Simulation summary

According to HISS+SOC, the (1 0 0) facet of Pb$_5$CdS$_6$ [#12] (10.1 Å thin film) has an ionization potential (IP) of 5.96 eV. At the BEEF-vdW level, a potassium-for-rubidium substitution in triclinic ClIRb [#2] (1 in 10) (remark: doubtful: it includes the strain energy of another functional's geometry) shows a substitution energy E$_{sub}$ of 0.06 eV. According to HSE06, HgMg$_2$Se$_2$Te [#156] has a calculated VBM–CBM gap of 1.17 eV. According to MS1, a (001) film of PtCu2 (about 11 Å thick, with Ni for the outermost Cu) has a calculated VBM–CBM gap of 0.00 eV. According to r²SCAN+SOC, the point defect Bi$_\text{Ge}$ in Ni$_2$Ge [#194] (substitution level 1/12) has a substitution energy E$_{sub}$ of 2.45 eV. According to r2SCAN, the point defect Fe$_\text{Mg}$ in Mg$_2$CuAlSe$_4$ [#121] (substitution level 1/8) has a calculated maximum gap around the Fermi energy of 0.769 eV and a calculated highest occupied to lowest unoccupied eigenvalue gap of 0.769 eV. According to r²SCAN+D3(BJ)-ATM, Ba$_6$PdAg$_5$ [#65] has an E$_f$ of -0.27 eV/atom. According to PBEsol, the (11$\bar{2}$0) facet of Co$_4$NiCu$_2$ [#166] (4.9 Å thin film) has a magnetic moment of 1.03 Bohr magnetons per atom. According to N12-SX, Ti$_4$N [#65] has a density of states N(E) averaged over approximately E$_F$ ± 0.4 eV of 0.395 states/eV per atom. At the PBEsol level, a neutral Ge vacancy (site 3 of 3) in Sn2Ge3 [C2/m] (30-atom cell) shows an average outward breathing displacement of the defect's nearest neighbours of -0.483 angstrom and a maximum host-atom displacement of 0.559 angstrom. At the r²SCAN+SOC level, the point defect As$_\text{P}$ in La$_3$Rh$_9$P$_2$ [#164] (substitution level 1/4) shows a density of states N(E) averaged over approximately E$_F$ ± 0.4 eV of 0.609 states/eV per atom. According to PBEsol, the (11$\bar{2}$0) facet of Ca$_2$AuO$_2$Br [#166] (3.8 Å thin film) has a surface energy σ of 0.65 J m⁻². According to PBEsol, the (1 1 0) facet of Sc$_5$CoNi$_4$ [#123] (8.8 Å thin film) has a mean nearest-neighbour (NN) spacing of 2.561 angstrom, a separation of the film's two opposite outermost atomic planes of 6.727 angstrom and a minimum interatomic distance of 2.462 angstrom. At the HSE06 level, the neutral point defect Vac$_\text{S}$ (next to 3 Sn) in WSn$_3$S$_4$Se$_4$ [#160] (48-atom supercell, referenced to the pure elements) (remark: doubtful: it includes the strain energy of another functional's geometry) shows an E$_f$ of -0.73 eV. According to r2SCAN, LaAgSeSO$_8$ [#156] has a CBM effective mass of 0.63 mₑ. At the vdW-DF3-opt1 level, Nb$_4$Cr$_4$Sn [#44] (remark: doubtful: it includes the strain energy of another functional's geometry) shows an energy relative to the composition-weighted average of Nb$_8$Sn and Cr$_8$Sn in their I4/mmm forms of 57.30 meV/atom. At the r²SCAN+rVV10 level, the (1 1 0) facet of Ir$_4$Co$_5$ [#139] (11.0 Å thin film) shows a surface energy σ of 3.04 J m⁻². At the r2SCAN level, the neutral point defect Ti$_\text{Zr}$ in CrTi$_2$ZrN$_4$ [#123] (32-atom supercell) shows an average outward breathing displacement of the defect's nearest neighbours of -0.052 angstrom and a maximum host-atom displacement of 0.061 angstrom. At the HSE06 level, TiTa$_5$Pt$_2$ [#115] shows a C33 of 454.4 GPa, a C44 of 94.73 GPa, a Poisson's ratio (Voigt–Reuss–Hill average) of 0.279, a speed of sound (longitudinal, polycrystalline) of 4.906 km/s, an isotropic aggregate V$_S$ of 2.715 km/s and an elastic-constant Debye temperature T$_D$ of 350.8 K. According to PET-MAD-S 1.6 (machine-learned potential), ZrZn$_2$Sb [#119] has a polycrystalline shear modulus in the Voigt-Reuss-Hill approximation of 58.25 GPa, a modulus of elasticity (Hill average) of 144.8 GPa, a C11 of 150.0 GPa, a C12 of 79.96 GPa, a C13 of 50.79 GPa and a C33 of 183.0 GPa. According to HSE06, Zr$_2$TiCo$_2$Si$_3$ [#36] has a density of states N(E) averaged over approximately E$_F$ ± 0.4 eV of 0.504 states/eV per atom and an energy relative to the composition-weighted average of Zr$_3$Co$_2$Si$_3$ and Ti$_3$Co$_2$Si$_3$ in their Cmcm forms of 18.83 meV/atom. According to HSE06, the (010) surface of MnSbS2Cl [Pnma] (3.8 Å film) (remark: not the ground state) has a maximum site-projected spin moment of 4.469 μB. According to AM05, Mo3PdSe8 [R-3] has a density of states N(E) averaged over approximately E$_F$ ± 0.4 eV of 0.638 states/eV per atom, a spin polarization around the Fermi energy of -12.02 % and a maximum site-projected spin moment of 1.243 μB. At the SevenNet-l3i5 (machine-learned potential) level, the (10$\bar{1}$0) facet of Sr$_3$RhIn$_3$Sn$_2$ [#189] (20.0 Å thin film) shows a surface energy σ of 0.41 J m⁻².